Er3Ni2Ga4 in P-6, No. 174 was studied in r²SCAN, where its defect-free London length λ_L calculated with r2SCAN, including the spin-orbit correction if any equals 63 nm, its clean-limit coherence length (r2SCAN, with any SOC correction) equals 2192 nm, its λ_ep⟨(ħω)²⟩ in r²SCAN, including any correction for spin–orbit coupling equals 85 meV² and its logarithmic average phonon frequency ω_log equals 11.4 meV.
Y5SiS4 in I4/m, No. 87 was studied in r²SCAN, where its defect-free London length λ_L calculated with r2SCAN, including the spin-orbit correction if any equals 46 nm, its clean-limit coherence length (r2SCAN, with any SOC correction) equals 6568 nm, its λ_ep⟨(ħω)²⟩ in r²SCAN, including any correction for spin–orbit coupling equals 183 meV² and its α²F-weighted log-average phonon energy from r2SCAN, including any correction for SOC equals 19.3 meV.
SmRuGe in P4/nmm, No. 129 was studied in r²SCAN, where its defect-free London length λ_L calculated with r2SCAN, including the spin-orbit correction if any equals 75 nm, its clean-limit coherence length (r2SCAN, with any SOC correction) equals 468 nm, its λ_ep⟨(ħω)²⟩ in r²SCAN, including any correction for spin–orbit coupling equals 117 meV² and its logarithmic average phonon frequency ω_log equals 13.2 meV.
Within r²SCAN, Li10BaMg2 in Fmmm, No. 69 is found to have a defect-free London length λ_L calculated with r2SCAN, including the spin-orbit correction if any of 58 nm, a clean-limit coherence length (r2SCAN, with any SOC correction) of 3053 nm, a λ_ep⟨(ħω)²⟩ in r²SCAN, including any correction for spin–orbit coupling of 164 meV², an α²F-weighted log-average phonon energy from r2SCAN, including any correction for SOC of 14.2 meV and a thermodynamic critical field H_c at 0 K of 1 mT.
Within r²SCAN, Ti3N2 in R-3c, No. 167 is found to have a defect-free London length λ_L calculated with r2SCAN, including the spin-orbit correction if any of 79 nm, a clean-limit coherence length (r2SCAN, with any SOC correction) of 973 nm, a λ_ep⟨(ħω)²⟩ in r²SCAN, including any correction for spin–orbit coupling of 569 meV² and an α²F-weighted log-average phonon energy from r2SCAN, including any correction for SOC of 32.9 meV.
Within r²SCAN, Sc6S5 in C2/m, No. 12 is found to have a defect-free London length λ_L calculated with r2SCAN, including the spin-orbit correction if any of 94 nm, a clean-limit coherence length (r2SCAN, with any SOC correction) of 2085 nm, a λ_ep⟨(ħω)²⟩ in r²SCAN, including any correction for spin–orbit coupling of 235 meV² and an α²F-weighted log-average phonon energy from r2SCAN, including any correction for SOC of 21.6 meV.
Within r²SCAN, Ba3Ag3In in Cmcm, No. 63 is found to have a defect-free London length λ_L calculated with r2SCAN, including the spin-orbit correction if any of 103 nm, a clean-limit coherence length (r2SCAN, with any SOC correction) of 982 nm, a λ_ep⟨(ħω)²⟩ in r²SCAN, including any correction for spin–orbit coupling of 28 meV² and an α²F-weighted log-average phonon energy from r2SCAN, including any correction for SOC of 6.8 meV.
Mg5In2 in Ibam, No. 72 was studied in r²SCAN, where its defect-free London length λ_L calculated with r2SCAN, including the spin-orbit correction if any equals 44 nm, its clean-limit coherence length (r2SCAN, with any SOC correction) equals 6072 nm, its λ_ep⟨(ħω)²⟩ in r²SCAN, including any correction for spin–orbit coupling equals 112 meV² and its α²F-weighted log-average phonon energy from r2SCAN, including any correction for SOC equals 12.3 meV.
Within r²SCAN, DyRhSi in Pnma, No. 62 is found to have a defect-free London length λ_L calculated with r2SCAN, including the spin-orbit correction if any of 78 nm, a clean-limit coherence length (r2SCAN, with any SOC correction) of 866 nm, a λ_ep⟨(ħω)²⟩ in r²SCAN, including any correction for spin–orbit coupling of 175 meV² and an α²F-weighted log-average phonon energy from r2SCAN, including any correction for SOC of 14.7 meV.
La2SeCl2 in R-3m, No. 166 was studied in r²SCAN, where its defect-free London length λ_L calculated with r2SCAN, including the spin-orbit correction if any equals 77 nm, its clean-limit coherence length (r2SCAN, with any SOC correction) equals 697 nm, its λ_ep⟨(ħω)²⟩ in r²SCAN, including any correction for spin–orbit coupling equals 65 meV² and its α²F-weighted log-average phonon energy from r2SCAN, including any correction for SOC equals 9.4 meV.
Er3Pd2CuIn3 in P-62m, No. 189 was studied in r²SCAN, where its defect-free London length λ_L calculated with r2SCAN, including the spin-orbit correction if any equals 57 nm, its clean-limit coherence length (r2SCAN, with any SOC correction) equals 875 nm, its λ_ep⟨(ħω)²⟩ in r²SCAN, including any correction for spin–orbit coupling equals 68 meV², its α²F-weighted log-average phonon energy from r2SCAN, including any correction for SOC equals 10.3 meV and its thermodynamic critical field H_c at 0 K equals 5 mT.
Sc2Mg2Ag in I4/mmm, No. 139 was studied in r²SCAN, where its defect-free London length λ_L calculated with r2SCAN, including the spin-orbit correction if any equals 57 nm, its clean-limit coherence length (r2SCAN, with any SOC correction) equals 3912 nm, its λ_ep⟨(ħω)²⟩ in r²SCAN, including any correction for spin–orbit coupling equals 90 meV² and its α²F-weighted log-average phonon energy from r2SCAN, including any correction for SOC equals 9.2 meV.
MAX-phase Zr2InN was studied in r²SCAN, where its defect-free London length λ_L calculated with r2SCAN, including the spin-orbit correction if any equals 63 nm, its clean-limit coherence length (r2SCAN, with any SOC correction) equals 958 nm, its λ_ep⟨(ħω)²⟩ in r²SCAN, including any correction for spin–orbit coupling equals 359 meV² and its α²F-weighted log-average phonon energy from r2SCAN, including any correction for SOC equals 21.0 meV.
Within r²SCAN, Ti3GeO in Cmcm, No. 63 is found to have a defect-free London length λ_L calculated with r2SCAN, including the spin-orbit correction if any of 81 nm, a clean-limit coherence length (r2SCAN, with any SOC correction) of 361 nm, a λ_ep⟨(ħω)²⟩ in r²SCAN, including any correction for spin–orbit coupling of 462 meV² and an α²F-weighted log-average phonon energy from r2SCAN, including any correction for SOC of 26.1 meV.
Within r²SCAN, Y4ZrN5 in I4/m, No. 87 is found to have a defect-free London length λ_L calculated with r2SCAN, including the spin-orbit correction if any of 57 nm, a clean-limit coherence length (r2SCAN, with any SOC correction) of 3915 nm, a λ_ep⟨(ħω)²⟩ in r²SCAN, including any correction for spin–orbit coupling of 612 meV² and a logarithmic average phonon frequency ω_log of 33.4 meV.
Within r²SCAN, Sc2Nb3Ge3 in Amm2, No. 38 is found to have a defect-free London length λ_L calculated with r2SCAN, including the spin-orbit correction if any of 116 nm, a clean-limit coherence length (r2SCAN, with any SOC correction) of 1428 nm, a λ_ep⟨(ħω)²⟩ in r²SCAN, including any correction for spin–orbit coupling of 180 meV² and a logarithmic average phonon frequency ω_log of 19.2 meV.
TbCd3 in P63/mmc, No. 194 was studied in r²SCAN, where its defect-free London length λ_L calculated with r2SCAN, including the spin-orbit correction if any equals 54 nm, its clean-limit coherence length (r2SCAN, with any SOC correction) equals 2878 nm, its λ_ep⟨(ħω)²⟩ in r²SCAN, including any correction for spin–orbit coupling equals 42 meV² and its logarithmic average phonon frequency ω_log equals 8.0 meV.
Dy2BC in C2/m was studied in r²SCAN, where its defect-free London length λ_L calculated with r2SCAN, including the spin-orbit correction if any equals 96 nm, its clean-limit coherence length (r2SCAN, with any SOC correction) equals 1486 nm, its λ_ep⟨(ħω)²⟩ in r²SCAN, including any correction for spin–orbit coupling equals 715 meV² and its logarithmic average phonon frequency ω_log equals 25.4 meV.
C40 NbSi2 in P6222 was studied in r²SCAN, where its defect-free London length λ_L calculated with r2SCAN, including the spin-orbit correction if any equals 66 nm, its clean-limit coherence length (r2SCAN, with any SOC correction) equals 2106 nm, its λ_ep⟨(ħω)²⟩ in r²SCAN, including any correction for spin–orbit coupling equals 365 meV² and its logarithmic average phonon frequency ω_log equals 28.5 meV.
YPdAl in Pnma was studied in r²SCAN, where its defect-free London length λ_L calculated with r2SCAN, including the spin-orbit correction if any equals 66 nm, its clean-limit coherence length (r2SCAN, with any SOC correction) equals 3575 nm, its λ_ep⟨(ħω)²⟩ in r²SCAN, including any correction for spin–orbit coupling equals 112 meV² and its α²F-weighted log-average phonon energy from r2SCAN, including any correction for SOC equals 12.9 meV.
Within r²SCAN, Sc4SiS2 in Cmc21, No. 36 is found to have a defect-free London length λ_L calculated with r2SCAN, including the spin-orbit correction if any of 105 nm, a clean-limit coherence length (r2SCAN, with any SOC correction) of 1039 nm, a λ_ep⟨(ħω)²⟩ in r²SCAN, including any correction for spin–orbit coupling of 226 meV², an α²F-weighted log-average phonon energy from r2SCAN, including any correction for SOC of 19.6 meV and a thermodynamic critical field H_c at 0 K of 2 mT.
Mg2ZrN2 in P-3m1, No. 164 was studied in r²SCAN, where its defect-free London length λ_L calculated with r2SCAN, including the spin-orbit correction if any equals 57 nm, its clean-limit coherence length (r2SCAN, with any SOC correction) equals 4945 nm, its λ_ep⟨(ħω)²⟩ in r²SCAN, including any correction for spin–orbit coupling equals 693 meV² and its α²F-weighted log-average phonon energy from r2SCAN, including any correction for SOC equals 37.8 meV.
Within r²SCAN, MoAlSi in P3212 is found to have a defect-free London length λ_L calculated with r2SCAN, including the spin-orbit correction if any of 78 nm, a superconducting coherence length in the clean limit of 558 nm, a λ_ep⟨(ħω)²⟩ in r²SCAN, including any correction for spin–orbit coupling of 385 meV² and an α²F-weighted log-average phonon energy from r2SCAN, including any correction for SOC of 26.9 meV.
Within r²SCAN, La7Rh5 in C2/m, No. 12 is found to have a defect-free London length λ_L calculated with r2SCAN, including the spin-orbit correction if any of 88 nm, a clean-limit coherence length (r2SCAN, with any SOC correction) of 399 nm, a λ⟨ω²⟩ of 38.8 meV² and an α²F-weighted log-average phonon energy from r2SCAN, including any correction for SOC of 6.4 meV.
Within r²SCAN, YCoAl2 in Cmcm is found to have a defect-free London length λ_L calculated with r2SCAN, including the spin-orbit correction if any of 64 nm, a clean-limit coherence length (r2SCAN, with any SOC correction) of 483 nm, a λ_ep⟨(ħω)²⟩ in r²SCAN, including any correction for spin–orbit coupling of 241 meV² and an α²F-weighted log-average phonon energy from r2SCAN, including any correction for SOC of 19.2 meV.
Within r²SCAN, Ni3Si4 in R-3m, No. 166 is found to have a defect-free London length λ_L calculated with r2SCAN, including the spin-orbit correction if any of 36 nm, a clean-limit coherence length (r2SCAN, with any SOC correction) of 1091 nm, a λ_ep⟨(ħω)²⟩ in r²SCAN, including any correction for spin–orbit coupling of 283 meV² and an α²F-weighted log-average phonon energy from r2SCAN, including any correction for SOC of 19.1 meV.
Within r²SCAN, CaMg4Cd2 in P42/mnm, No. 136 is found to have a defect-free London length λ_L calculated with r2SCAN, including the spin-orbit correction if any of 50 nm, a clean-limit coherence length (r2SCAN, with any SOC correction) of 2023 nm, a λ_ep⟨(ħω)²⟩ in r²SCAN, including any correction for spin–orbit coupling of 101 meV² and an α²F-weighted log-average phonon energy from r2SCAN, including any correction for SOC of 10.1 meV.